We ran r2SCAN+rVV10 on a Si atom (bonded to 3 C and Cl) of intact adsorbed SiMe3Cl on Mo(110) with half a monolayer of O adsorbed at three-fold hollows in a (2×1) pattern (coverage 0.89 per nm²) (remark: at best metastable, as a reacted form is lower) and found that its shortest bond length Si-C is 1.85 Å, its longest bond length Si-C is 1.86 Å, its bond length Si-Cl is 2.15 Å and its height above the adsorbate-free surface's top heavy atom is 3.0 Å.

When a Si atom (in C3H9Si; bonded to 3 C, and to O of the surface) of reacted SiMe3Cl (split into C3H9Si (on O) and Cl (on Zn)) on hydroxylated wurtzite ZnO(0001) with a bridging OH density of 5.6 × 10¹⁴ cm⁻² (coverage 0.92 per nm²) is calculated with r2SCAN+rVV10 (remark: the slab has an unscreened polarization field; other products may be lower), the shortest bond length Si-C is 1.87 Å, the longest bond length Si-C is 1.88 Å, the bond length Si-O (to the surface) is 1.62 Å and the height above the adsorbate-free surface's top heavy atom is 2.0 Å.

When a Si atom (in C3H9Si; bonded to 3 C, and to N of the surface) of the adsorbed product of the step SiMe3Cl → SiMe3* + Cl* on bare TiN(100) surface (coverage 0.86 per nm²) is calculated with r2SCAN+rVV10 (remark: the product may have lower forms), the shortest bond length Si-C is 1.87 Å, the longest bond length Si-C is 1.89 Å, the bond length Si-N (to the surface) is 1.76 Å and the height above the adsorbate-free surface's top heavy atom is 2.0 Å.

When a Si atom (in C2H6Si; bonded to 2 C, and to 2 Ir of the surface) of the adsorbed product of the step SiMe3* → SiMe2* + Me* (earlier: SiMe3(NMe2) dissociates at its bond to NMe2) on adsorbate-free Ir(111) (coverage 0.98 per nm²) is calculated with r2SCAN+rVV10 (remark: the product may have lower forms), the shortest bond length Si-C is 1.88 Å, the longest bond length Si-C is 1.89 Å, the shortest bond length Si-Ir (to the surface) is 2.36 Å, the longest bond length Si-Ir (to the surface) is 2.37 Å and the height above the adsorbate-free surface's top heavy atom is 2.0 Å.

When a Si atom (in C3H9Si; bonded to 3 C, and to O of the surface) of the adsorbed product of the step O-H* + SiMe3(NMe2) → O-SiMe3* + HNMe2 on (001)-oriented monoclinic HfO2 after surface hydroxylation (7.6 × 10¹⁴ OH/cm² in bridging sites) (coverage 0.95 per nm²) is calculated with r2SCAN+rVV10 (remark: the product may have lower forms), the shortest bond length Si-C is 1.86 Å, the longest bond length Si-C is 1.87 Å, the bond length Si-O (to the surface) is 1.66 Å and the height above the adsorbate-free surface's top heavy atom is 1.6 Å.

We ran r2SCAN+rVV10 on a Si atom (bonded to 3 C and Cl) of intact adsorbed SiMe3Cl on (-111)-oriented monoclinic ZrO2 after surface hydroxylation (4.5 × 10¹⁴ OH/cm² in bridging sites) (coverage 0.75 per nm²) (remark: at best metastable, as a reacted form is lower) and found that its shortest bond length Si-C is 1.85 Å, its longest bond length Si-C is 1.86 Å, its bond length Si-Cl is 2.10 Å and its height above the adsorbate-free surface's top heavy atom is 2.7 Å.

When a Si atom (in C2H6ClSi; bonded to 2 C and Cl, and to O of the surface) of reacted SiMe2Cl2 (split into C2H6ClSi (on O) and Cl (with no bond to the surface)) on amorphous Al2O3 with 7.2 OH groups/nm² (coverage 0.90 per nm²) is calculated with r2SCAN+rVV10 (remark: one small patch, and a learned potential made the glass; the surface is metastable, as it has a lower form; other products may be lower), the shortest bond length Si-C is 1.84 Å, the longest bond length Si-C is 1.85 Å, the bond length Si-Cl is 2.06 Å, the bond length Si-O (to the surface) is 1.70 Å and the height above the adsorbate-free surface's top heavy atom is 0.7 Å.

When a Si atom (in C3H9Si; bonded to 3 C, and to O of the surface) of the adsorbed product of the step O-H* + SiMe3Cl → O-SiMe3* + HCl on amorphous SiO2 with 4.1 OH per nm² (coverage 0.69 per nm²) is calculated with r2SCAN+rVV10 (remark: one small patch, and a learned potential made the glass; the surface is metastable, as it has a lower form; the product may have lower forms), the shortest bond length Si-C is 1.85 Å, the longest bond length Si-C is 1.87 Å, the bond length Si-O (to the surface) is 1.65 Å and the height above the adsorbate-free surface's top heavy atom is 0.6 Å.